crystal, symmetry, system, method, result
orthorhombic PtNiSi2 (platinum nickel silicide), "Pmn2_1, orthorhombic", -1.5% uniaxial strain parallel to [010], DFT (PBEsol), longest Ni–neighbour distance in the first coordination sphere 2.805 Å; mean transverse normal strain 0.504 %
monoclinic Co-Ni-Al compound Co2Ni5Al7, "P2/m, monoclinic", under biaxial strain of +2.4% in the (010) plane, MEAM (force field), volume per atom 12.2 Å^3/atom
rhombohedral Y2Sc2InN5 (yttrium scandium indium nitride), "R3m, rhombohedral", "(11-20)-plane biaxial strain: -4.5%, cell clamped out of plane", DFT (PBE), average nearest-neighbor distance ⟨dNN⟩ 2.236 Å; shortest Sc–X distance (X in the first shell) 2.180 Å; longest Sc–neighbour distance in the first coordination sphere 2.290 Å
Ti3MoSi3Ge, Pmm2, -, DFT (PBEsol), formation energy -0.47 eV per atom
orthorhombic Br1 P1 Si1, "Ima2, orthorhombic", "+3% strain along the [001] axis, no transverse cell relaxation", HSE06@PBE, calculated bandgap 1.76 eV
tetragonal TaNbS8 (tantalum niobium sulfide), "P422, tetragonal", -, DFT (PBEsol), formation energy -0.68 eV per atom
trigonal Cu-Au-In compound Cu2AuIn2, "P3m1, trigonal", under biaxial strain of +2% in the (10-10) plane, DFT (LDA), electronic density of states near the Fermi level (within about 0.2 eV) 0.253 states/eV per atom
monoclinic TiSn2O6 (titanium tin oxide), "C2, monoclinic", -, DFT (PBEsol), volume per atom 12.8 Å^3/atom
SnGe3, R3m, -1.5% uniaxial strain along [11-20], DFT (r2SCAN), electronic density of states near the Fermi level (within about 0.2 eV) 0.033 states/eV per atom; elastic strain energy 2.061 meV atom⁻¹; uniaxial normal stress (compression negative) -1.569 GPa
monoclinic Ge1 N2 O1 Si1, "Cm, monoclinic", under biaxial strain of +3% in the (001) plane, DFT (PBE), longest Si–neighbour distance in the first coordination sphere 1.789 Å; strain component in the direction normal to (001) -0.965 %
monoclinic YScInN3 (yttrium scandium indium nitride), "Cm, monoclinic", -, DFT (r2SCAN), direction-averaged hole mass mh (harmonic mean) 0.483 m0
cubic Cr6Fe16Si7 (chromium iron silicide), "Fm-3m, cubic", -, DFT (PBE), formation energy -0.09 eV per atom